First-principles data

Task: estimate the non-spin-polarized r2SCAN+rVV10//rev-vdW-DF2 in VASP result for the reaction CH3C* → CH3* + C* on Mo(110) (remark: the same calculation in rev-vdW-DF2 missed its lab check; these minima needn't be the lowest).
Answer: forward reaction barrier relative to the local minimum directly before the TS 1.505 eV and activation energy for the back reaction from the local minimum just after the saddle point 1.370 eV

Q: What does non-spin-polarized r2SCAN+rVV10//rev-vdW-DF2 in VASP give for the CHCNC* fragmentation step giving CHC* + CN* on an Ru(10-15) slab (remark: the same calculation in rev-vdW-DF2 missed its lab check; these minima needn't be the lowest)?
A: The forward reaction barrier relative to the local minimum directly before the TS is 0.538 eV and the activation energy for the back reaction from the local minimum just after the saddle point is 1.418 eV.

Q: What does non-spin-polarized r2SCAN+rVV10//rev-vdW-DF2 give for the CHNH* fragmentation step giving CH* + NH* on an Rh(111) slab (remark: the same calculation in rev-vdW-DF2 missed its lab check; these minima needn't be the lowest)?
A: The forward reaction barrier relative to the local minimum directly before the TS is 0.983 eV and the activation energy for the back reaction from the local minimum just after the saddle point is 0.410 eV.